Compound & Symmetry & Functional & Intrinsic charge-carrier density (ni, 900 K) [cm⁻³] \\
\hline
Ga₂MoO₆ & P4₂/mnm, No. 136 & HSE06 + spin-orbit coupling & 4.9e+14 \\